DFT results

transition-state theory on r2SCAN+rVV10 predicts that the reaction La-O + H2 → La-H + H-O of one molecule with one La-O bond in amorphous La2O3 (at one 2.39 Å bond picked for a low transition state and for a low product, with the attacked La bonded to 6 O, and the leaving O to 3 La at angles of 105° and 106° to the bond) (remark: not checked against measurements; a learned potential made the glass; may be several orders of magnitude too high; the search is unsure in glasses with a metal; the attacked bond doesn't fully break; no tunnelling or back reaction) has a lg k at 25 °C (rate constant k in s⁻¹, reactant molecule already beside the bond) of 11.4 and a decadic logarithm of the rate in s⁻¹, normalised per bond, with the dissolved molecules in equilibrium with 1 bar of gas at 25 °C of 2.5.

BEEF-vdW + harmonic transition-state theory on rescaled rev-vdW-DF2 geometries and vibrations gives outward diffusion of N at the ferromagnetic Ni(111) surface (the most weakly bound atom of an adsorbed layer of 4.2 N atoms/nm² (2 per cell), with the others left on the surface, from its most stable site up to 2.15 Å deep to that on the surface) (remark: not checked against measurements; the saddle leads to a state with another adatom moved) a lg(k/s⁻¹) at 200 °C of 8.6, a lg(k/s⁻¹) at 300 °C of 9.4 and a lg(k/s⁻¹) at 400 °C of 9.9.